Calculated properties

With r²SCAN, we obtain for CsPuSF2 (Cmcm) a magnetic moment of 1.00 μB/atom.
Calculations on Ag1 As2 Pu1 Zn1 (P3m1) with r²SCAN yield a magnetic moment of 1.00 μB/atom.
Calculations on LiLa2US6 (P21/c) with r²SCAN yield a magnetic moment of 0.00 μB/atom.
Calculations on Co3 Mn2 Zn1 (Cmmm) with r²SCAN yield a magnetic moment of 1.82 μB/atom.